Simulation summary

* perovskite MgCNi3: PBE volume 11.1 Å³/atom